With r²SCAN, we obtain for Ca1 O6 Pb2 Te1 (P-3, #147) a bulk modulus B_0 of 23 GPa.

Calculations on S2 Si1 (Fdd2, #43) with r²SCAN yield a bulk modulus B_0 of 16 GPa.